{"compound": "Bi1 Sr1", "space_group": "P4/mmm, No. 123", "method": "r2SCAN+rVV10", "density of electronic states at εF [per eV per atom]": 0.50}
{"compound": "H2 Mg1 Sc2", "space_group": "I4/mmm, No. 139", "method": "r²SCAN", "Im ε_inter at ħω = 3 eV": 5.9, "Im ε_inter at ħω = 5 eV": 3.0}
{"compound": "In1 Pa1 Pt6", "space_group": "P4/mmm, No. 123", "method": "r²SCAN", "per-atom electron population of the occupied In(5s) states": 1.2, "indium 5s band centre (filled states only, Fermi level at zero) [eV]": -6.57, "per-atom electron population of the occupied In(5p) states": 2.0, "indium 5p band centre (filled states only, Fermi level at zero) [eV]": -4.96}
{"compound": "Bi4 La3 Rh3", "space_group": "I-43d, No. 220", "method": "r2SCAN+rVV10", "computed bandgap [eV]": 0.00}
{"compound": "C15 TbMn2", "method": "r²SCAN", "orbital-resolved DOS at EF for Tb 5d (eV⁻¹ per Tb atom)": 0.67, "orbital-resolved DOS at EF for Mn 3d (eV⁻¹ per Mn atom)": 0.49}
{"compound": "F2 O4 V3", "space_group": "C2/m, No. 12", "method": "r2SCAN+U", "depth of the other spin channel's band edge below the valence band maximum [eV]": 0.41, "CBM offset between the two spin channels [eV]": 0.43}
{"compound": "C1 Se2 Ti6", "space_group": "C2/m, No. 12", "method": "r²SCAN", "elastic modulus c44 [GPa]": 97.5, "elastic modulus c55 [GPa]": 79.0, "elastic modulus c66 [GPa]": 101, "elastic modulus c15 [GPa]": 6.2, "elastic modulus c25 [GPa]": 1.7, "elastic modulus c35 [GPa]": -3.5}
{"compound": "Rh1 Sb1 Y2", "space_group": "P21/m, No. 11", "method": "r²SCAN", "B0 [GPa]": 83}
{"compound": "Mg6PdCd2", "space_group": "P-62m", "method": "r²SCAN", "L* value": 92, "a* (CIELAB colour)": -1, "b*": -1, "metric chroma C*ab": 2}
{"compound": "Ba1 Si1 Zn1", "space_group": "P63/mmc, No. 194", "method": "r²SCAN", "Im ε_inter at ħω = 0.5 eV": 8.2, "Im ε_inter at ħω = 0.75 eV": 9.7, "Im ε_inter at ħω = 1 eV": 10, "Im ε_inter at ħω = 1.25 eV": 21, "Im ε_inter at ħω = 1.5 eV": 19, "Im ε_inter at ħω = 2 eV": 11}
{"compound": "Ag2ZnBr2Cl2", "space_group": "Pmn21", "method": "r²SCAN", "band gap Eg neglecting spin-orbit coupling (r2SCAN) [eV]": 2.65}
{"compound": "CaSc2ZrO6", "space_group": "R3", "method": "r²SCAN", "hydrostatic pressure coefficient of the energy gap [meV/GPa]": 15.7, "computed band-gap deformation potential dE_g/d ln V [eV]": -2.50, "computed volume deformation potential of the minimum direct band gap [eV]": -2.64, "bulk modulus of elasticity [GPa]": 159}
{"compound": "P1 Sb4 Y5", "space_group": "I4/mmm, No. 139", "method": "r2SCAN+rVV10", "Im ε_inter at ħω = 0.5 eV": 5.4, "Im ε_inter at ħω = 0.75 eV": 2.3, "Im ε_inter at ħω = 1 eV": 8.0, "Im ε_inter at ħω = 1.25 eV": 14, "Im ε_inter at ħω = 1.5 eV": 13, "Im ε_inter at ħω = 2 eV": 11}
{"compound": "wurtzite MgSe", "space_group": "P63mc", "method": "r2SCAN+rVV10", "density of states effective mass for electrons [mₑ]": 0.22, "Nc at 300 K [cm^-3]": 2.5e+18, "energy offset of the second conduction band from the first [eV]": 1.19, "hole effective mass mp* [mₑ]": 1.3, "mh* (DOS) [mₑ]": 1.8, "300 K effective density of valence-band states NV [cm^-3]": 6e+19}
{"compound": "Hf3 O8 Zr1", "space_group": "P1, No. 1", "method": "r²SCAN", "mean atoms-in-molecules (AIM) basin volume for Hf [Å3]": 9.8, "mean atoms-in-molecules (AIM) basin volume for Zr [Å3]": 9.9, "mean atoms-in-molecules (AIM) basin volume for O [Å3]": 11.9}
{"compound": "Cu4 Ge4 Tm3", "space_group": "Immm, No. 71", "method": "r²SCAN", "Im ε_inter at ħω = 3 eV": 17, "Im ε_inter at ħω = 5 eV": 9.2}